DFT results

compound	symmetry	system	theory	remark	electron effective mass [m₀]
GaAlPAs	Pmm2	-0.8% uniaxial strain along [010]	rSCAN	-	0.33
hexagonal lithium iodide	-	-2.25% biaxial strain parallel to (0001), zero out-of-plane strain	PBE	-	0.34
Ga₃PAs₂	P3m1	-	PBEsol	-	0.03
Ga₂AlP₃	C222	+1.5% isotropic strain within the (010) plane	PBE	doubtful	0.35